Simulation summary

Within r²SCAN with HSE06 band edges, a Se vacancy in orthorhombic Cu<sub>2</sub>BaSe<sub>2</sub> (site 4c at 0.34 0.25 0.46) is found to have a PL band width W(300 K) for electron capture by the +2 state of 0.30 eV.